Computed values

DFT (PBE) gives GeZr₂O₆ (C2, no. 5) a Debye temperature from elastic constants of 220.2 K.
DFT (PBE) predicts that CsRbH₂ (P4/mmm, no. 123) has a Debye temperature from elastic constants of 162.4 K.